Computed values

unsupported (0001) nanosheet of 3 cation layers taken from the wurtzite polymorph of AlN (P6_3mc), cell: 2×2, cell area: 33 Å², adsorbates per cell: 3 × (F⁻ on positive face + H⁺ on negative face)
functional: HSE06 on r2SCAN+rVV10 geometries
remark: not checked against measurements; sensitive to the arrangement of H
vacuum level at the polarization's positive face minus that at its negative face: 4.82 eV

isolated slab with 5 metal-atom layers built from bulk ferroelectric Pca21 Hf$_{0.5}$Zr$_{0.5}$O$_2$ in the (101) orientation, spontaneous polarization along c, Hf/Zr/Hf/Zr plane sequence, bare slab
functional: r2SCAN on r2SCAN+rVV10 geometries
remark: not checked against measurements; it may have no barrier to the lower form; only metastable
vacuum level at the polarization's positive face minus that at its negative face: -1.03 eV